Calculated properties

* cubic molybdenum antimonide in Im-3m, lead replacing antimony (PbSb) (7-fold site), substituted fraction x = 1/28: DFT-LDA (remark: doubtful) mean density of states in a window of roughly ±0.4 eV centred on EF 0.741 states/eV per atom
* HfZrNbN3 in Imm2, (010) surface, 6.8 Å film: r2SCAN meta-GGA mean density of states in a window of roughly ±0.2 eV centred on EF 0.330 states/eV per atom
* cubic KPb3 in Pm-3m: DFT (PBEsol) Drude plasma energy ħω_p averaged over directions 6.718 eV, ⟨ρλ⟩ (orientational average) 10.07 10⁻¹⁶ Ω m²
* monoclinic YGaAl2N4 in C2/m: PET-OMat-S (machine-learned potential) formation energy from the elements -0.95 eV per atom
* rutile (titanium dioxide), (110)-oriented surface, thickness t = 13.0 Å: DFT (PBE) electron affinity (EA) 5.26 eV [experiment: TiO2 (rutile, P42/mnm): electron affinity = 4 eV (single crystal, vacuum-reduced n-type, derived using Au work function 4.9 eV, Au Schottky barrier height)]
* rhombohedral CdZnSeTe in R3m, (11-20)-oriented surface, thickness t = 4.4 Å: DFT (PBE) γ_surf 0.20 J/m2
* B20 manganese monosilicide: DFT (PBEsol) lattice constant a 4.470 angstrom [experiment: a = 4.55 Å (FeSi type (B20))]
* thenardite (sodium sulfate), fluorine replacing oxygen (FO), substituted fraction x = 1/16: r2SCAN meta-GGA net spin magnetization integrated over the cell 1 μ_B, max. atomic spin moment ms 0.137 μ_B
* orthorhombic RuFe2 in Fmmm: DFT (PBE) magnetic moment per atom 1.92 μB per atom
* hexagonal Mo3CrN4 in P-6m2: DFT (PBEsol) lattice constant a 2.790 angstrom, c 11.07 angstrom
* hexagonal NiFe in P-6m2, (11-20)-oriented surface, thickness t = 4.9 Å: DFT (PBEsol) electron work function 4.38 eV
* tetragonal VNbO4 in I41md, (110)-oriented surface, thickness t = 4.7 Å: PBE+U max. atomic spin moment ms 1.800 μ_B